a-InGaZnO4 functionalized with OH at 6.9 groups/nm², surface Ga atom (bonded to 4 O, and to N of the adsorbate; 0.8 Å below the adsorbate-free surface's top heavy atom; one of 2 alike) beside intact adsorbed ZrCp(NMe2)3, coverage 0.86 per nm²
functional: r2SCAN ΔSCF on r2SCAN+rVV10 geometries
remark: its lab check passed, but had no case like this; one small patch, and a learned potential made the glass; the surface is metastable, as it has a lower form; at best metastable, as a reacted form is lower
Ga 2p3/2 CLS relative to the substrate component: 0.23 eV
initial-state term of ΔEB(Ga 2p3/2) relative to the substrate line: 0.06 eV
final-state relaxation term in BE(Ga 2p3/2) − BE(substrate Ga 2p3/2): 0.17 eV

orthorhombic TiSi2 (Cmcm, orthorhombic), Si vacancy (V_{Si}), the 4c Si site whose nearest neighbor is Si at 2.38 Å
functional: r2SCAN + defect scattering theory
remark: not checked against measurements
average residual resistivity per at.% over crystal directions, dilute limit: 41.8 μΩ cm per at.%
a-axis residual resistivity per atomic percent in the dilute limit: 30.9 μΩ cm per at.%
residual resistivity increase per at.% of defects along [010], dilute limit: 69.5 μΩ cm per at.%
c-axis residual resistivity per atomic percent in the dilute limit: 25.0 μΩ cm per at.%

hydroxylated α-Al2O3(0001), with 15.3 bridging OH per nm², band of the rock of CH3 bonded to N (mixed with the bend of OH bonded to two Al; the 2nd highest in wavenumber of 3 such; 2 modes per cell) at the reacting site after the step O-H* + SiMe2(NMe2)2 → O-SiMe2(NMe2)* + HNMe2, 1.4 nm² cell
functional: r2SCAN+rVV10
remark: such values missed their lab check in r2SCAN+rVV10; the product may have lower forms
ω_harm (intensity-weighted mean): 1174 cm⁻¹
ω_harm (D in place of H): 908 cm⁻¹

(11-22) twin–matrix interface in TaN (structure type WC)
functional: DFT-r2SCAN
smallest distance between two N atoms: 2.73 Å
nearest-neighbor N-Ta distance (shortest): 2.05 Å
smallest distance between two Ta atoms: 2.81 Å

MoF6* + B* -> MoF5* + BF* on Mo (111)
functional: r2SCAN+rVV10//rev-vdW-DF2
remark: the same calculation in rev-vdW-DF2 missed its lab check; the path may rise further; only an estimate, as no saddle converged
ETS − EIS, with the reactants adsorbed separately as the initial state: 0.46 eV

amorphous In-Ga-Zn oxide (In:Ga:Zn = 1:1:4), O atom (bonded to 1 Ga and 3 Zn; 2.97 Å from the defect) at an O vacancy holding two H (charge +2; as one H on metal and a hydroxyl; the missing O was bonded to 4 Zn; nearest metals Zn at 2.0 Å, Zn at 2.3 Å, Zn at 2.3 Å, Zn at 2.3 Å and Zn at 3.5 Å)
functional: HSE06 on r2SCAN geometries
remark: such values missed their lab check; a learned potential made the glass; the sign means little, as η is near 1
¹⁷O quadrupolar coupling constant C_Q: 2.51 MHz

single gas-phase pair of neutral Si and Sn atoms, lowest electronic state found
functional: scalar-relativistic r2SCAN
HOMO energy at 1.3 Å: -6.69 eV
HOMO energy at 1.4 Å: -6.49 eV
HOMO energy at 1.5 Å: -6.28 eV
HOMO energy at 1.6 Å: -6.08 eV
HOMO energy at 1.8 Å: -5.71 eV
HOMO energy at 2 Å: -5.36 eV

(101) surface of α-cristobalite SiO2 with Si-CH3 groups at a coverage of 4.9 nm⁻², F atom (in C4F6; bonded to C; F-C 1.37 Å; one of 3 alike) of reacted hexafluorobutadiene (turned into C5H3F6 (with CH3 from the slab, on Si)), coverage 0.61 per nm²
functional: r2SCAN ΔSCF on r2SCAN+rVV10 geometries
remark: its lab check passed, but had no case like this; other products may be lower
F 1s BE (vs. E_vac of the adsorbate-free surface, one-point calibration to experiment): 692.05 eV

gas-phase dissociation GaH2(SiMe3) → GaH(SiMe3) + H
functional: PBE0-D3(BJ)//ωB97X-D3(BJ)
remark: not checked against measurements
bond dissociation energy (BDE) at 0 K: 3.15 eV

Hf0.25Zr0.75O2:Ge (Pca2₁, Ge on 3.12% of cation sites), stress-free, one quasi-random Zr24Hf7GeO64 cell
functional: DFT-HSE06
⟨ε^S⟩, static relative permittivity: 24.4
long-axis (a) static dielectric constant, strain-clamped: 20.3
low-frequency dielectric constant along [010], clamped cell: 26.8
static dielectric constant along the polar c axis at fixed strain: 26.3

(0001) surface of β-Si3N4 with NH2 and NH coverages of 6.0 and 6.0 nm⁻², O atom (in CO; bonded to C; accepting an H bond from N) of reacted CO (turned into CH2NO (with NH2 from the slab, on Si)), coverage 0.67 per nm²
functional: PBEsol ΔSCF on r2SCAN+rVV10 geometries
remark: not checked against measurements; other products may be lower; less sure, as electrons probably drifted into a level that the hole pulls down
O 1s binding energy minus that of O bonded to C in gaseous CO: -7.85 eV

Hf0.5Zr0.5O2 in the tetragonal P42/nmc structure with Gd replacing 6.25% of the cations, charge-balanced by vacancies on 1.56% of the O sites, clamped to the polar phase's (001) plane at +1% biaxial strain, in its own lowest orientation, one quasi-random Hf15Zr15Gd2O63 cell
functional: DFT-r2SCAN
remark: the same calculation in r2SCAN+rVV10 missed its lab check; the tetragonal cell is distorted, and is tetragonal only on average
ΔE vs. polar Pca21 film: 26.8 meV per formula unit

wurtzite Al0.67Sc0.33N(0001) film sandwiched between Si-terminated NiSi2(111) electrodes under short-circuit conditions, 8 cation planes thick, ordered alloy with zigzag chains of the rarer cation, fluorite-type NiSi2 strained to fit the film, abrupt single-domain model
functional: r2SCAN+rVV10
remark: not checked against measurements
polarization along the film normal for the mid-film geometry at zero electric field, with respect to the layered hexagonal structure: 106.8 μC/cm2
electric flux density D at mid-thickness of the film: 107.1 μC/cm2
relative change in out-of-plane lattice spacing from bulk to film center at the same in-plane lattice: 0.2 %
avg. out-of-plane polar cation–anion offset (bulk): 0.50 Å

gaseous TaCp(CO)4, 10 Pa in 100 Pa of N2
functional: unimolecular rate theory on PBE0-D3(BJ)
remark: the same calculation in ωB97M-V missed its lab check on main-group rates; the fastest channel needs a change of spin, so may be far slower; a ground state's spin is unsure
log10 of the upper limit to the total single-step unimolecular decomposition rate in s⁻¹ at 100 °C: -11.8
log10 of the upper limit to the total single-step unimolecular decomposition rate in s⁻¹ at 200 °C: -5.3
log10 of the upper limit to the total single-step unimolecular decomposition rate in s⁻¹ at 300 °C: -1.2
log10 of the upper limit to the total single-step unimolecular decomposition rate in s⁻¹ at 400 °C: 1.8
temperature where the upper bound to the summed rate of one-step unimolecular decomposition pathways equals 0.01 s⁻¹: 275 °C

amorphous In-Ga oxide (In:Ga = 1:1), O atom (bonded to 4 In; 3.56 Å from the defect) at an O vacancy (charge +2; the missing O was bonded to 2 In and 1 Ga; nearest metals In at 2.1 Å, In at 2.4 Å, Ga at 2.6 Å, Ga at 3.6 Å and In at 3.7 Å)
functional: HSE06 on r2SCAN geometries
remark: such values missed their lab check; a learned potential made the glass; includes a lasting rearrangement of the glass
¹⁷O quadrupolar coupling constant C_Q: -3.15 MHz

gallium zinc oxide (amorphous, 5 Ga per 1 Zn), O atom (bonded to 3 Ga; 3.11 Å from the defect) at interstitial H (charge -1; as a hydroxyl; nearest metals Ga at 2.4 Å, Ga at 2.6 Å, Ga at 2.6 Å, Ga at 2.8 Å and Zn at 2.8 Å)
functional: LAK on r2SCAN geometries
remark: such values missed their lab check; a learned potential made the glass; it may ionize in a larger cell; metals trap two of the electrons, and in HSE06 such forms are almost never as stable as charge +1; includes a lasting rearrangement of the glass
¹⁷O quadrupolar coupling constant C_Q: 5.04 MHz

gas-phase ligand exchange Ti(N(CH3)2)4 + Si2H6 → TiH(N(CH3)2)3 + CH3N(CH3)SiH2SiH3
functional: PBE0-D3(BJ)//ωB97X-D3(BJ)
remark: not checked against measurements; the saddle lies below the separated products
ΔH‡ (298 K, singlet path, vs. separated reactants): 33.5 kJ mol⁻¹

elementary step Al(N(CH3)2)Br2* → AlBr2* + N(CH3)2* over γ-TiAl(110) with Al termination
functional: rev-vdW-DF2
remark: this method missed its lab check
activation energy from the adsorbed reactant: 0.84 eV
transition-state energy referenced to the vapor-phase reactant: -1.67 eV

In2O3 in the amorphous phase, O atom (neighbours In at 2.05 Å (which has 4 O), In at 2.07 Å (5 O), In at 2.08 Å (5 O)), defect-free, quenched sample 2, 1 eV broadening, energy scale calibrated to ZnO's measured peak
functional: r2SCAN with a full core hole
remark: such values missed their lab check; a learned potential made the glass
O K-edge absorption onset at a cross section of 0.25 Mb: 531.43 eV
O K-edge XAS intensity-weighted average energy (IWAE, 528–548 eV): 538.29 eV
O K-edge XANES peak energy (peak 1 of 4): 534.0 eV
O K-edge XAS peak position (peak 2 of 4): 537.4 eV
O K-edge XANES peak position (peak 3 of 4): 539.4 eV
O K-edge NEXAFS peak position (4th of 4): 546.2 eV

pristine TiN(100), reaction RuO4 → RuO3* + O* at a full inhibitor layer of CF3COOH (bound by CF3COOH → C2O2F3* + ½ H2; 5.6 per nm²), 1.78 nm² cell, gas at 10 Pa
functional: transition-state theory on r2SCAN+rVV10
remark: not checked against measurements; from a constrained structure, not a true saddle; its electronic state is in doubt; other bonds change too; the inhibitors move aside, over an unknown barrier; the product can fall back, so it assumes a further step that takes 1 s; the top may be a constrained point on the way into the layer; with estimated vibrations
common logarithm of the net per-site reaction rate in s⁻¹ at 150 °C, competition from other reactions ignored: -14.1
common logarithm of the net per-site reaction rate in s⁻¹ at 250 °C, competition from other reactions ignored: -11.4
common logarithm of the net per-site reaction rate in s⁻¹ at 350 °C, competition from other reactions ignored: -11.0

amorphous multicomponent oxide with In, Ga and Zn cations in a mole ratio of 3:1:1, In atom (bonded to 5 O and 1 H; to 6 O without the defect; 2.01 Å from the defect) at an O vacancy holding one H (charge -1; as H on metal; the missing O was bonded to 2 In and 2 Zn; nearest metals Zn at 2.0 Å, In at 2.3 Å, In at 2.4 Å, Ga at 2.5 Å and Zn at 2.6 Å)
functional: DFT-r2SCAN
remark: such values missed their lab check, which had only other elements; a learned potential made the glass; it may ionize in a larger cell; metals trap two of the electrons, and in HSE06 such forms are almost never as stable as charge +1
¹¹⁵In quadrupolar coupling constant C_Q: 162 MHz
EFG asymmetry parameter η: 0.84

bond scission in CCHCHCHC* to give CHCHCHC* and a carbon adatom on Rh(111) with a pre-existing nitrogen adlayer of 4.0 atoms per nm², 1.01 nm² cell
functional: harmonic transition-state theory on rev-vdW-DF2
remark: this method missed its lab check on clean surfaces' barriers; the layer rearranges into a higher form than its reference, and a lower one may exist
log10 of the reverse rate constant in s⁻¹ at 300 °C, per site at unit coverages: 6.0

HfO2(-111) (monoclinic, hydroxylated, 2.3 terminal OH nm⁻² + 2.3 bridging OH nm⁻²), adsorbed product of the step O-H* + O-Hf(C5H5)(NMe2)2* → (O)2Hf(C5H5)(NMe2)* + HNMe2 (earlier: HfCp(NMe2)3 binds at O-H and loses NMe2 as HNMe2), coverage 0.76 per nm²
functional: r2SCAN on r2SCAN+rVV10 geometries
remark: the product may have lower forms
vacuum level (VL) shift due to the adsorbate, referenced to the adsorbate-free surface: -0.34 eV

polar orthorhombic (Pca21) ZrO2 with Y on 6.25% of the cation sites and Nb on 6.25% of the cation sites, (001) film at -2% biaxial strain, one quasi-random Zr28Y2Nb2O64 cell
functional: DFT-PBEsol
remark: not checked against measurements
a-axis lattice constant: 5.156 Å
b-axis lattice constant: 4.957 Å
unit-cell parameter c: 5.151 Å